| crystal | space group | case | functional | remark | result |
|---|---|---|---|---|---|
| K2GeF6 | P-3m1 | interstitial F | r2SCAN with HSE06 band edges | - | zero-phonon energy for electron capture at a centre of charge 0 4.54 eV; reorganization energy for electron capture by the q = 0 defect 2.26 eV; photoluminescence peak energy for radiative recombination of a conduction-band electron with the defect in charge state 0 2.27 eV; 300 K emission peak width (FWHM) for capture of a CBM electron by the 0 charge state 0.91 eV |
| Ca3ZnO4 | P4/mmm | (1 1 1)-oriented surface, CaO-terminated, with CaO and ZnO beneath and, on the other side, CaO-terminated, with ZnO beneath | r²SCAN | - | occupied surface-state level above the bulk VBM 0.40 eV; mean tensile surface stress τ (in-plane average) 0.2 N/m |
| BaAgScSe3 | P21/m | Ba_Sc center, at the allowed chemical potentials that minimize its formation energy | r2SCAN+rVV10 with HSE06 band edges | - | formation energy E_f of the defect with charge 0 for a Fermi level at the top of the valence band 1.96 eV; formation energy E_f of the defect with charge -1 for a Fermi level at the top of the valence band 1.99 eV |
| spherocobaltite (CoCO3) | - | (10-14)-oriented surface, O-terminated, with CoCO beneath, from the bulk band edges | HSE | - | valence band maximum below the vacuum level 7.5 eV |
| wurtzite AlN | P63mc | B on Al's site next to interstitial N | r²SCAN | the host may rearrange around B_Al–N_i(-3); B_Al–N_i(-3) may not be converged | E_bind (B_Al^{×} + N_i′′′ -> (B_Al-N_i)′′′, energy released on pairing) 1.57 eV |
| SiC | - | gold hopping between interstitial positions, 4H, 1- charge state | r²SCAN | this method missed its lab check | migration barrier in the (0 0 1) plane 1.56 eV |
| Zn3V2O8 | Cmce | (0 1 0)-oriented surface, terminated by half a layer of ZnO2, with VO2 beneath, from the bulk band edges | HSE | - | CBM depth below vacuum 4.2 eV |
| chalcopyrite-type ZnGeP2 | - | C_P center | r2SCAN with HSE06 band edges | - | (−1/0) level relative to the valence band maximum 0.03 eV; (−1/0) level's depth below the conduction band minimum 1.86 eV |
| Ba2SiSe4 | P21/m | (1 0 -1)-oriented surface, Ba-terminated, with Se beneath | r2SCAN+rVV10 | - | isotropic part of the surface stress tensor (positive for tension) 0.2 N/m |
| chalcopyrite LiAlTe2 | - | V_Te center | r2SCAN+rVV10 with HSE06 band edges | - | 300 K emission peak width (FWHM) for capture of a CBM electron by the +2 charge state 0.45 eV |
| ordered ZnTe0.2Se0.8 | I-4m2 | (0 0 1)-oriented surface, terminated by half a layer of Zn, with Te beneath, from the bulk band edges | r²SCAN | - | valence band maximum below the vacuum level 5.2 eV |
| β-Si3N4 | P63/m | interstitial Au | r2SCAN with HSE06 band edges | - | number of unpaired electrons per defect of charge +1 0.00; number of unpaired electrons per defect of charge 0 1; number of unpaired electrons per defect of charge -1 0.00 |